Task: estimate the r²SCAN+rVV10 result for KCdSb (P4/nmm).
Answer: K 3p orbital occupancy per atom 6.0, centroid of the occupied K 3p PDOS (E_VBM = 0) -14.91 eV, Cd 4d orbital occupancy per atom 10, centroid of the occupied Cd 4d PDOS (E_VBM = 0) -9.05 eV, Sb 5s orbital occupancy per atom 1.8 and centroid of the occupied Sb 5s PDOS (E_VBM = 0) -8.98 eV

Q: What does r²SCAN+rVV10 give for orthorhombic Bi3 Er5 (Pnma)?
A: The Er 5d orbital occupancy per atom is 2.2, the mean energy of the filled erbium 5d states measured from the Fermi level is -1.97 eV, the Bi 6s orbital occupancy per atom is 1.6, the mean energy of the filled bismuth 6s states measured from the Fermi level is -11.58 eV, the Bi 6p orbital occupancy per atom is 3.7 and the mean energy of the filled bismuth 6p states measured from the Fermi level is -3.20 eV.

Task: estimate the r2SCAN result for orthorhombic Fe6 Ga1 V5 (Immm).
Answer: Ga 4p orbital occupancy per atom 3.0 and mean energy of the filled gallium 4p states measured from the Fermi level -3.67 eV

Q: What does r2SCAN give for TaNbNi4Ir2 (Amm2)?
A: The Ir 5d orbital occupancy per atom is 7.9 and the mean energy of the filled iridium 5d states measured from the Fermi level is -3.87 eV.